Simulation summary

Randomly placed Sc atoms on Al sites in Al3Sc (Pm-3m) (2.9 per 100 lattice sites, or 4% of the Al sites) was studied in PBEsol, where its typical Sc–Sc NN distance equals 3.82 Å, its typical d_NN(Sc→Al) equals 2.87 Å and its typical Al–Al NN distance equals 2.88 Å.